First-principles data

1. half-Heusler NiSiTi, (110) biaxial strain, ε = -2.4%: PET-MAD-S 1.6 (machine-learned potential) lowest optical phonon at the zone centre (negative if imaginary) 320.9 cm⁻¹
2. Al8P3As5 in Pm, -3.6% uniaxial strain along [001], other dimensions held: PBEsol lowest optical phonon at the zone centre (negative if imaginary) 57.20 cm⁻¹
3. ordered GaTe0.5Se0.5 in P63mc: r2SCAN+rVV10 lowest optical phonon at the zone centre (negative if imaginary) 17.34 cm⁻¹
4. anti-Ruddlesden-Popper Ca4Sb2O in I4/mmm: PBEsol lowest optical phonon at the zone centre (negative if imaginary) 75.35 cm⁻¹
5. barium lead titanium oxide (Ba2PbTiO6) in Fm-3m: SevenNet-l3i5 (machine-learned potential) lowest optical phonon at the zone centre (negative if imaginary) 55.88 cm⁻¹
6. tetragonal BaO3Ti: r²SCAN lowest optical phonon at the zone centre (negative if imaginary) -127.9 cm⁻¹, mean electronic relative permittivity 5.456, long-wavelength refractive index (mean over directions) 2.336, birefringence (extraordinary less ordinary index) -0.151; vs experimental value: electronic permittivity = 5.8 (square of refractive index), refractive index = 2.4 (average), size of the birefringence = 0.072 (tetragonal, single crystal, at 546.1 nm)
7. CuH2InO2 in P-4m2: MACE-MPA-0 (machine-learned potential) lowest optical phonon at the zone centre (negative if imaginary) -168.4 cm⁻¹
8. Pd3NiSi8 in Pmmm: MACE-MPA-0 (machine-learned potential) lowest optical phonon at the zone centre (negative if imaginary) -32.97 cm⁻¹
9. nickel silicide (NiSi2) in Fm-3m, [001]–[110] shear strain: +1.5%: LDA lowest optical phonon at the zone centre (negative if imaginary) 307.0 cm⁻¹
10. indium gallium aluminum phosphide (In2GaAlP4) in Cm, biaxially strained by -3% in the (001) plane, cell otherwise fixed: r²SCAN lowest optical phonon at the zone centre (negative if imaginary) 52.47 cm⁻¹, mean electronic relative permittivity 8.733, long-wavelength refractive index (mean over directions) 2.955
11. BP in P-6m2: rev-vdW-DF2 lowest optical phonon at the zone centre (negative if imaginary) 41.20 cm⁻¹
12. CMg2OSr in P3m1, biaxially strained by -2.4% in the (10-10) plane, cell otherwise fixed: SevenNet-0 (machine-learned potential) lowest optical phonon at the zone centre (negative if imaginary) 142.1 cm⁻¹
13. B2CaO6Sn in R-3, at 3 GPa: PBEsol lowest optical phonon at the zone centre (negative if imaginary) 162.3 cm⁻¹, mean electronic relative permittivity 3.333, long-wavelength refractive index (mean over directions) 1.826, birefringence (extraordinary less ordinary index) -0.143; vs experimental value: B2CaO6Sn (nordenskioldine, R-3) at ambient pressure: size of the birefringence = 0.118; B2CaO6Sn (nordenskiöldine, R-3) at ambient pressure: refractive index = 1.778 (at 589 nm, in the basal plane)
14. MgZnO2 in P3m1, at 6 GPa: PBEsol lowest optical phonon at the zone centre (negative if imaginary) 130.1 cm⁻¹, mean electronic relative permittivity 3.743
15. Ti2NbVSi4 in Pmmm: PET-OMAD-S (machine-learned potential) lowest optical phonon at the zone centre (negative if imaginary) -42.15 cm⁻¹
16. ideal beta-cristobalite O2Si, +2.4% uniaxial strain parallel to [111]: LDA lowest optical phonon at the zone centre (negative if imaginary) -83.10 cm⁻¹
17. ordered Ta0.75Nb0.25Al in I4/mmm: SevenNet-l3i5 (machine-learned potential) lowest optical phonon at the zone centre (negative if imaginary) 82.87 cm⁻¹
18. hexagonal GaP: PBEsol lowest optical phonon at the zone centre (negative if imaginary) 74.86 cm⁻¹
19. vanadium nitride (VN) in P63/mmc: PBE lowest optical phonon at the zone centre (negative if imaginary) 242.9 cm⁻¹
20. CuPt-ordered In0.5Ga0.5P in R3m, biaxially strained by -3.6% in the (10-10) plane, cell otherwise fixed: PET-OMat-S+D3(BJ) (machine-learned potential) lowest optical phonon at the zone centre (negative if imaginary) 37.81 cm⁻¹
21. lithium nitride (Li3N) in P6/mmm, (0001) biaxial strain, ε = -1%: r²SCAN lowest optical phonon at the zone centre (negative if imaginary) -65.95 cm⁻¹, mean electronic relative permittivity 5.117, long-wavelength refractive index (mean over directions) 2.262; vs experimental value: unstrained Li3N (P6/mmm): refractive index = 2.12 (at 589 nm)
22. γ-TiCu in P4/nmm, at 2 GPa: EAM (force field) lowest optical phonon at the zone centre (negative if imaginary) 171.8 cm⁻¹
23. Pd-Au-Sn compound PdAuSn8 in C222: SevenNet-0 (machine-learned potential) lowest optical phonon at the zone centre (negative if imaginary) 18.82 cm⁻¹
24. Cd2Hg2S3Se in P3m1: PBE lowest optical phonon at the zone centre (negative if imaginary) 23.12 cm⁻¹
25. MgZn3O4 in Amm2, -2% uniaxial strain along [010]: PBE lowest optical phonon at the zone centre (negative if imaginary) 58.93 cm⁻¹
26. silver gallium aluminum oxide (Ag2GaAlO4) in C2/m: PBEsol lowest optical phonon at the zone centre (negative if imaginary) -54.46 cm⁻¹
27. ordered BeSe0.25Te0.75 in P-4m2: PET-OMAD-S (machine-learned potential) lowest optical phonon at the zone centre (negative if imaginary) 75.80 cm⁻¹
28. zirconium telluride (ZrTe) in P-6m2, (0001) biaxial strain, ε = +0.75%: MACE-MPA-0 (machine-learned potential) lowest optical phonon at the zone centre (negative if imaginary) 172.0 cm⁻¹
29. tungsten telluride (WTe2) in R3m: LDA lowest optical phonon at the zone centre (negative if imaginary) 124.0 cm⁻¹
30. RuNi2Ge6 in P-3m1: PET-OMat-S (machine-learned potential) lowest optical phonon at the zone centre (negative if imaginary) 53.76 cm⁻¹
31. cadmium zirconium oxide (CdZrO3) in R3c: MACE-MPA-0 (machine-learned potential) lowest optical phonon at the zone centre (negative if imaginary) 82.50 cm⁻¹
32. WMoSeTe3 in P3m1, at 3 GPa: rev-vdW-DF2 lowest optical phonon at the zone centre (negative if imaginary) 33.40 cm⁻¹